First-principles data

Formula & Space group & Theory & Ionisation energy [eV] \\
\hline
(100)-oriented Ac1 Cu1 O2 surface & #62 & r²SCAN+rVV10 & 3.80 \\